Simulation summary

Calculations on Mn3O5F (space group C2/m) with r2SCAN+U yield a volume of 9.8 Å³ per atom.

With r2SCAN+U+rVV10, we obtain for Cs3AgCu2Cl8 (space group C2/m) an energy above hull of 42 meV/atom and a density of 3.70 g/cm³.

With r²SCAN, we obtain for CsPO2F2 (space group Pnma) a mean Bader basin volume (Cs) of 36.4 Å³, a mean Bader basin volume (P) of 3.1 Å³, a mean Bader basin volume (O) of 20.0 Å³ and a mean Bader basin volume (F) of 17.1 Å³.

Calculations on Ga2ZnPt4Mg (space group R-3m) with r²SCAN yield an electrons per atom (filled shells, Pt 5d) of 9.2, a band centre from the Fermi level (filled shells, Pt 5d) of -3.71 eV, an electrons per atom (filled shells, Zn 3d) of 10, a band centre from the Fermi level (filled shells, Zn 3d) of -7.72 eV, an electrons per atom (filled shells, Ga 4s) of 1.2 and a band centre from the Fermi level (filled shells, Ga 4s) of -7.95 eV.

Calculations on MoO2(OH)2·H2O (space group Pc) with r2SCAN+rVV10 yield a volume of 9.8 Å³ per atom.

With r²SCAN, we obtain for ZnIrMnV (space group F-43m) an interband ε2 (0.5 eV) of 52, an interband ε2 (0.75 eV) of 47, an interband ε2 (1 eV) of 24, an interband ε2 (1.25 eV) of 14, an interband ε2 (1.5 eV) of 15 and an interband ε2 (2 eV) of 16.

With r2SCAN+rVV10, we obtain for In4BiAgSe8 (space group R3m) a shear modulus of 13.4 GPa, a Young's modulus of 37.3 GPa, a Poisson ratio of 0.40, a density of 6.16 g/cm³, a hydrostatic bulk modulus of 59.3 GPa and a universal anisotropy index of 2.6.

With r²SCAN, we obtain for SnIn4Co2Hf4 (space group P2/m) a plasma frequency of 2.86 eV, a rms Fermi velocity of 3.97 ×10⁵ m/s, a resistivity times mean free path of 26.5 ×10⁻¹⁶ Ω m², a lowest plasma frequency of 2.15 eV, a highest plasma frequency of 3.63 eV and a resistivity times mean free path along best axis of 18.6 ×10⁻¹⁶ Ω m².

With r²SCAN, we obtain for In3Ba4Ge (space group Pmm2) an elastic constant (C11) of 45.9 GPa, an elastic constant (C12) of 21.6 GPa, an elastic constant (C13) of 13.5 GPa, an elastic constant (C22) of 40.7 GPa, an elastic constant (C23) of 16.3 GPa and an elastic constant (C33) of 39.8 GPa.

Calculations on LiNbOsGe (space group F-43m) with r²SCAN yield an energy of formation of -0.42 eV per atom.

With r²SCAN, we obtain for BiPt10La (space group Pmmm) an electrons per atom (filled shells, Bi 6s) of 2.0, a band centre from the Fermi level (filled shells, Bi 6s) of -11.18 eV, an electrons per atom (filled shells, Bi 6p) of 2.6 and a band centre from the Fermi level (filled shells, Bi 6p) of -4.40 eV.

With r2SCAN+rVV10, we obtain for CaLa6Te8 (space group Fm-3m) a permittivity at 633 nm (ε1) of 3.5 and a permittivity at 633 nm (ε2) of 2.6.